Calculated properties

Formula & Space group & Theory & Result \\
\hline
Ba5O21Tm8Zn4 & I4/m, no. 87 & r2SCAN & in-plane (ab) hole effective mass 6.0 m₀; m*h,∥c 0.58 m₀ \\
CuF2O2Sr2 & I4/mmm, no. 139 & r2SCAN+U & largest spin magnetic moment in an atom-centered sphere 0.58 Bohr magnetons \\